Task: estimate the r²SCAN+rVV10//rev-vdW-DF2 result for the bond scission step Si(CH3)3(OC(CF3)(CHC(CF3)(O)))(ad) → Si(CH3)2(OC(CF3)(CHC(CF3)(O)))(ad) + CH3(ad) at the (111) face of Ir (remark: not checked against measurements).
Answer: reaction energy for separately adsorbed reactants and products -0.86 eV